| crystal | symmetry | case | method | remark | result |
|---|---|---|---|---|---|
| cubic LaOH(110) surface | F4̄3m | slab thickness = 11.9 Å | DFT (r2SCAN) | - | electron affinity χ 0.93 eV |
| monoclinic MgLu₂TiO₆(010) surface | P2₁/c | slab thickness = 11.1 Å | SevenNet-l3i5 (machine-learned potential) | - | E_surf 1.23 J/m² |
| monoclinic Sc₆As₂S | C2/m | - | DFT (PBEsol) | - | V/N 19.7 Å3/atom |
| monoclinic Ca₃Sc₂HfAs₆ | C2/m | - | DFT-LDA | doubtful: it includes the strain energy of another functional's geometry | heat of formation -1.25 eV per atom |
| monoclinic Sc₅MoN₆ | C2/m | - | DFT (r2SCAN) | - | minimum nearest-neighbour distance 2.179 angstrom |
| trigonal HfTa₂Cr₈Al | P3m1 | neutral Ta monovacancy (next to 3 Al, 12 Cr and 1 Ta), simulation box of 36 atoms | optB86b-vdW | - | mean density of states in a window of roughly ±0.4 eV centred on EF 0.963 states/eV per atom |
| orthorhombic CoCuInBi(010) surface | Pmc2₁ | slab thickness = 16.4 Å | vdW-DF2 | - | mean density of states in a window of roughly ±0.2 eV centred on EF 0.786 states/eV per atom |
| tetragonal Zr₄NiZn₃(110) surface | P4/mmm | slab thickness = 6.9 Å | DFT (r2SCAN) | - | E_surf 1.73 J/m² |
| tetragonal CaScSb(100) surface | I4/mmm | slab thickness = 6.7 Å | DFT (PBEsol) | - | mean density of states in a window of roughly ±0.2 eV centred on EF 1.106 states/eV per atom |
| Bi3AsSe2 | C2/c | (010) surface, 6.9 Å film | DFT (r2SCAN) | - | E_surf 0.39 J/m² |
| tetragonal MgSc₂Ge₂(101) surface | P4/mbm | slab thickness = 12.0 Å | r²SCAN+D3(BJ)-ATM | - | mean density of states in a window of roughly ±0.2 eV centred on EF 0.416 states/eV per atom |
| Sr2Mn2SnO8 | C2/m | (110) surface, 10.4 Å film | DFT (PBEsol) | - | electron affinity χ 3.40 eV |